Calculated properties

GeAsSe (001) (Pnna)/WO3 (001) (P4/nmm) interface by r2SCAN+rVV10 -> work of separation 0.24 J/m², shortest distance across 2.90 Å, interface dipole -0.64 eV
interface of β-Al1.25In0.5Ga0.25O3 with β-In0.25Ga1.75O3 grown on β-Ga2O3(001) by a dielectric-dependent hybrid + SOC -> electron barrier from the first layer into the second -0.562 eV, computed first layer's gap 5.597 eV, computed second layer's gap 4.863 eV
Fe2O3 (0001) (R-3c)/AlPO4 (0001) (P3_121) interface by r2SCAN+rVV10 -> shortest distance across 1.74 Å, interface dipole -3.86 eV
In in place of Si at the interface of GaP on Si(001), 1.69×10¹⁴ per cm² by HSE06 hybrid DFT -> energy relative to the main interface site (in place of Si, in the interior of Si) 0.91 eV, energy relative to the main interface site (in place of Si, in the first atomic layer of Si) 0.00 eV
Si (111) (Fd-3m) on BaF2 (111) (Fm-3m) by r2SCAN+rVV10 with HSE06 band edges -> valence offset (film less substrate) 6.31 eV, conduction offset (film less substrate) -1.41 eV
ZnSiAs2 (101) (I-42d) on ZnGeP2 (101) (I-42d), lattice match 2 by r2SCAN+rVV10 (remark: not checked against measurements) -> valence offset (film less substrate) 0.23 eV, conduction offset (film less substrate) 0.16 eV
Cu2CdGeTe4 (110) (I-42m)/Ge4As2Te7 (0001) (R-3m) interface by r2SCAN+rVV10 -> work of separation 0.35 J/m², shortest distance across 2.50 Å, interface dipole 0.36 eV
film of Pb (001) on LaGaO3 (120) (orthorhombic perovskite type) by r2SCAN+rVV10 with HSE06 band edges -> electron barrier 2.12 eV
Ni on Ge(001) by r2SCAN with HSE06 band edges -> electron barrier 0.58 eV, hole barrier 0.07 eV [expt.: Ni on Ge: Schottky barrier for electrons = 0.49 eV (300 K, n-type, highest reported value)]
Pt3Sr gate on amorphous Al2O3 by r2SCAN meta-GGA (remark: a learned potential made the glass) -> work function of the parted electrode 2.416 eV, unrelaxed work of separation 1.793 J/m²
largely disordered PtTi on amorphous Al2O3 with 7 O/nm² between them by r2SCAN with HSE06 band edges (remark: a learned potential made the glass; doubtful) -> hole barrier 3.851 eV
CrB (010) (Cmcm)/AlInAs2 (001) (P-4m2) [zincblende (100)] interface by r2SCAN+rVV10 with HSE06 band edges (remark: this method failed a lab check: a barrier's change between two metals on one substrate) -> electron barrier 0.71 eV, hole barrier 0.69 eV
Ta2N (0001) (P-31m)/Zr2N2S (0001) (P6_3/mmc) interface by r2SCAN+rVV10 (remark: this method failed a lab check: work of separation) -> work of separation 3.76 J/m²
Lu/CdZnTe2 (001) by r2SCAN meta-GGA -> interface energy -1.43 J/m²
film of Ca (111) on Li2SiO3 (100) (lithium metasilicate type) by r2SCAN+rVV10 with HSE06 band edges -> electron barrier 1.30 eV
La in place of Co at the interface of CoSi2(110) on Si(110), 0.8×10¹⁴ per cm² by r2SCAN meta-GGA (remark: another sort of site lies lower; an idealized interface; this method failed its lab check) -> shift of the electron barrier (doped less clean) -0.02 eV
NiSi (001) (Pnma)/HfO2 (100) (Pca2_1) interface by r2SCAN+rVV10 -> shortest distance across 1.72 Å, interface dipole 0.30 eV
film of Pd (111) on MgGa2O4 (001) (spinel type) by r2SCAN+rVV10 -> spacing 2.29 Å
Ba3Nb2O8 (0001) (R-3m) on AlInN2 (100) (Pmc2_1) [wurtzite (11-20)] by r2SCAN+rVV10 with HSE06 band edges -> valence offset (film less substrate) -2.19 eV, conduction offset (film less substrate) 1.48 eV
film of Bi (0001) on AlF3 (01−12) (rhombohedral trifluoride type) by r2SCAN+rVV10 with HSE06 band edges -> electron barrier 2.11 eV
TaSi2/GaP (001) by r2SCAN with HSE06 band edges (remark: this method failed a lab check: a barrier's change between two contacts on one III–V crystal; this method failed a lab check: a barrier's change between two nitrides or other such compounds on Si or Ge) -> electron barrier 1.32 eV, hole barrier 0.91 eV
Si3N4 (10-10) (P31c) on Ca3Ti2O7 (100) (Cmc2_1) by r2SCAN+rVV10 with HSE06 band edges -> valence offset (film less substrate) 1.57 eV, conduction offset (film less substrate) 3.68 eV
Pmmn Ag3Sn(001) on Fddd Sc2S3(001) by r2SCAN+rVV10 -> shortest distance across 2.53 Å, interface dipole 0.05 eV
monolayer ZrS2 on Tl(0001) by r2SCAN+rVV10 -> unrelaxed work of separation 0.631 J/m², spacing 2.846 Å, work function of the contact 3.657 eV, change of vacuum level on adding the sheet 1.573 eV
TiAl (101) (P4/mmm)/InGaO3 (0001) (P6_3/mmc) interface by r2SCAN+rVV10 (remark: this method failed a lab check: work of separation) -> work of separation 3.22 J/m²
C49-TiSi2 on Si(111), with segregated Te by r2SCAN meta-GGA -> interface energy 1.40 J/m²
PdAs2 (110) (Pa-3)/BAs (110) (F-43m) interface by r2SCAN+rVV10 (remark: this method failed a lab check: work of separation) -> work of separation 1.65 J/m²
ScNi/F-terminated diamond (111) by r2SCAN with HSE06 band edges (remark: this method failed its lab check) -> electron barrier 0.60 eV, hole barrier 4.70 eV
film of Al (001) on ZnF2 (110) (rutile type) by r2SCAN+rVV10 with HSE06 band edges -> electron barrier 0.79 eV
ZrRuSi/diamond (111) by r2SCAN with HSE06 band edges (remark: this method failed its lab check) -> electron barrier 4.15 eV, hole barrier 1.15 eV
amorphous Sc0.7Hf0.3O1N0.43 on 4H-SiC by r2SCAN with hybrid band edges (remark: a learned potential made the glass; this method failed a lab check: barrier for electrons) -> electron barrier 0.116 eV
crystalline NbC gate on amorphous HfO2 by r2SCAN meta-GGA (remark: a learned potential made the glass) -> work function of the parted electrode 3.651 eV, unrelaxed work of separation 1.496 J/m²